zinc-blende GaP (F-43m), vacancy of Ga next to a vacancy of P, charge +2, spin 1, about Cs symmetry, nucleus: P with 4 Ga at 2.36 to 2.37 Å, 3.89 Å from the atom with the most spin, mean of 2 alike by HSE (remark: the isotropic part lacks core polarization) => A_iso(³¹P) 18.0 MHz, b(³¹P) (A∥ = a + 2b) 7.72 MHz
InP, V_In–V_P, charge +1, spin 1/2, about Cs symmetry, nucleus: P with 4 In at 2.56 Å, 4.09 Å from the atom with the most spin, mean of 2 alike by HSE (remark: the isotropic part lacks core polarization) => A_iso(³¹P) 27.2 MHz, b(³¹P) (A∥ = a + 2b) 16.5 MHz
low quartz (SiO2), P_Si–P_Si, charge +1, spin 1/2, about C1 symmetry, nucleus: P with 4 O at 1.50 to 1.55 Å, part of the defect, 3.19 Å from the atom with the most spin by r2SCAN on HSE06 geometries (remark: this charge is never the stable one; the isotropic part lacks core polarization) => A_iso(³¹P) 36.8 MHz, b(³¹P) (A∥ = a + 2b) 8.12 MHz
beta-Si3N4 (P63/m), P on Si's site next to P on Si's site, charge -1, spin 1/2, about C1 symmetry, nucleus: P with 2 N at 1.73 to 1.76 Å, part of the defect and with the most spin by DD-PBE0 on HSE06 geometries (remark: this charge is never the stable one; the isotropic part lacks core polarization) => A_iso(³¹P) 324 MHz, b(³¹P) (A∥ = a + 2b) 263 MHz
4H-SiC, O_C–P_Si, 4H polytype, charge +2, spin 1/2, on the hexagonal site of C and the quasi-cubic site of Si, about Cs symmetry, nucleus: P with 3 C at 1.78 to 1.79 Å, part of the defect and with the most spin by r2SCAN on HSE06 geometries (remark: the isotropic part lacks core polarization) => A_iso(³¹P) 961 MHz, b(³¹P) (A∥ = a + 2b) 216 MHz